Calculated properties

HSE06 gives electrons trapped by the film itself in amorphous Si3N4 (mean over sites) (remark: this method missed its lab check in oxides; a learned potential made the glass) a vertical CTL (-1 → 0) vs. VBM of 1.39 eV, a vertical transition level (-1 → 0), depth below the conduction band minimum of 2.82 eV, a vertical CTL (-2 → -1) vs. VBM of 1.43 eV and a vertical transition level (-2 → -1), depth below the conduction band minimum of 2.78 eV.
HSE06 predicts that Ir incorporated on the Zr site in Zr₃₃.₃₃O₆₆.₆₇ glass (at.%) (mean over sites) (remark: this method missed its lab check; a learned potential made the glass; only 2 of 6 sites gave a value) has a vertical CTL (-1 → -2) vs. VBM of 4.05 eV and a vertical transition level (-1 → -2), depth below the conduction band minimum of 1.21 eV.